Calculations on KAuO₂ (Cmcm) with r2SCAN, averaged at 300 K yield a ⟨mh*⟩ of 2.67 m₀.